r2SCAN+SOC predicts that CuTcCl6 [No. 12] has a Cu orbital magnetic moment (spin quantization axis along [0.03 1 −0.02]) of 0.024 μ_B, a Tc orbital magnetic moment (spin quantization axis along [0.03 1 −0.02]) of -0.017 μ_B, a Cu orbital magnetic moment (spin quantization axis along [0.93 0 1]) of 0.025 μ_B and a Tc orbital magnetic moment (spin quantization axis along [0.93 0 1]) of -0.017 μ_B.
r2SCAN+rVV10 gives La12Co5Ni [No. 12] an EFG V_zz (Ni) of -1.11 ×10²¹ V/m², an EFG asymmetry parameter η at the Ni site of 0.39, a Ni NQCC (absolute value) of 4.33 MHz and a max. NQR freq. (Ni) of 2.22 MHz.
r²SCAN predicts that La6Sn2Si [No. 38] has an EFG V_zz (Sn) of 3.81 ×10²¹ V/m², an EFG asymmetry parameter η at the Sn site of 0.92, an EFG V_zz (Si) of 2.37 ×10²¹ V/m² and an EFG asymmetry parameter η at the Si site of 0.25.
r2SCAN+SOC gives Hf2Fe2In [No. 65] an orbital magnetic moment of hafnium with spins along c of -0.026 μ_B, an orbital magnetic moment of indium with spins along c of -0.003 μ_B, a m_orb(Hf) for M ∥ a of -0.024 μ_B and a m_orb(In) for M ∥ a of -0.002 μ_B.
GW (G₀W₀@HSE06) gives Cu2MgSnSe4 [No. 111] a calculated bandgap energy of 0.8 eV.
HSE06 predicts that germanium-site gallium in ordered Sn0.125Ge0.875Te [No. 160] (crystallographic site 9b, atomic coordinates (0.17, 0.83, 0.33)) has an acceptor ionization energy (0/-) of 0.00 eV and an E_c − ε(0/-) of 0.56 eV.
HSE06+SOC gives NaAsS2 [No. 14] an intrinsic Seebeck coefficient along the direction of highest electrical conductivity at 900 K of -967 μV/K and an intrinsic thermopower along the second most conductive direction at 900 K of -715 μV/K.
r²SCAN predicts that Hf2RuAu [No. 123] has an EFG V_zz (Hf) of 0.96 ×10²¹ V/m², a Hf NQCC (absolute value) of 77.8 MHz, a max. NQR freq. (Hf) of 16.7 MHz and an EFG V_zz (Ru) of 0.99 ×10²¹ V/m².
r2SCAN+SOC predicts that V2CoPt6 [Fmmm] has a m_orb(Co) for M ∥ a of -0.006 μ_B and an orbital magnetic moment of cobalt with spins along c of -0.001 μ_B.
r²SCAN predicts that the 193Ir Mössbauer parameters of V3Ru3Ir2 [No. 47] has a quadrupolar splitting for Ir of -1.00 mm/s, an EFG V_zz (Ir) of -6.05 ×10²¹ V/m² and an EFG asymmetry parameter η at the Ir site of 0.68.
r2SCAN with HSE06 band edges predicts that a niobium antisite on the indium site in wolframite InNbO4 (at the allowed chemical potentials that minimize its formation energy) has a formation energy at the VBM for charge state +2 of -7.05 eV, a formation energy at the VBM for charge state +1 of -3.24 eV and a formation energy at the VBM for charge state 0 of 0.96 eV.
r²SCAN predicts that CrSb2 [No. 2] has a magnitude of the spin contribution to the chromium magnetic moment in the presence of SOC of 3.40 μ_B.
r²SCAN predicts that the 189Os Mössbauer parameters of CsRb2OsO4 [No. 119] has a nuclear quadrupole coupling constant of osmium of 45.91 mm/s, an EFG V_zz (Os) of 64.5 ×10²¹ V/m² and an EFG asymmetry parameter η at the Os site of 0.40.
r2SCAN+rVV10 gives Na6HgTe4 [No. 44] an EFG V_zz (Hg) of 40.4 ×10²¹ V/m², an EFG asymmetry parameter η at the Hg site of 0.45, a Hg NQCC (absolute value) of 378 MHz and a max. NQR freq. (Hg) of 195 MHz.
r2SCAN+rVV10 with HSE06 band edges gives a sulfur antisite on the fluorine site in SrBiS2F [No. 129] (at the allowed chemical potentials that minimize its formation energy) (remark: By its imaginary polar vibration the perfect crystal would distort at 0 K, and these numbers are for the undistorted form) a formation energy at the VBM for charge state 0 of 2.85 eV.
r²SCAN gives Sr3Pd4Ge4 [Immm] a fraction of daylight transmitted by a 10-nm-thick film of 43 %.
r²SCAN gives Au3Cd [No. 221] an EFG V_zz (Au) of -7.55 ×10²¹ V/m², an EFG asymmetry parameter η at the Au site of 0.00, an Au NQCC (absolute value) of 99.9 MHz and a max. NQR freq. (Au) of 49.9 MHz.
HSE06 gives a nitrogen vacancy neighboring nitrogen-site carbon in hexagonal BN a binding energy of the complex for C_N′ + V_N′ -> (C_N–V_N)′′ (positive means attraction) of -0.51 eV.
GW (G₀W₀@HSE06) predicts that CuHg2InS4 [No. 31] has a calculated direct band gap of 0.91 eV.
r2SCAN+SOC gives Ni2Pd4Pt3 [No. 12] a magnetic anisotropy energy density of 0.97 MJ/m³, a magnetic anisotropy ΔE of 0.39 meV per magnetic atom, an anisotropy field of 6.5 T, a dimensionless magnetic hardness (κ) of 2.93 and a theoretical (BH)_max of 28 kJ/m³.
r2SCAN+SOC gives Zr2Co2Pt [P4/mbm] an orbital magnetic moment of zirconium with spins along c of -0.014 μ_B and a m_orb(Zr) for M ∥ a of -0.005 μ_B.
r2SCAN+U+rVV10 gives CsSrMnI6 [No. 1] a magnetic moment per atom of 0.0 μ_B/atom.
r²SCAN gives the 197Au Mössbauer spectrum of BaSrCa2Au [P4/mmm] a quadrupolar splitting for Au of 0.50 mm/s, an EFG V_zz (Au) of 4.74 ×10²¹ V/m² and an EFG asymmetry parameter η at the Au site of 0.00.
r2SCAN+rVV10 with HSE06 band edges gives Pnma BiCuS2(001) on R-3m Sr2NI(10-14) (remark: this method missed its lab check) a valence-band edge of BiCuS2 above that of Sr2NI of 0.00 eV.